Computed values

Q: What does HISS give for tetragonal Sc₅P₄S [I4/mmm] (at 6 gigapascals)?
A: The mean atomic volume is 17.5 Å³ per atom.